intermetallic La3IrNi2Pb3 (space group P-62m, no. 189) was studied in PET-MAD-S 1.6 (machine-learned potential), where its atomic volume equals 24 Å3/atom.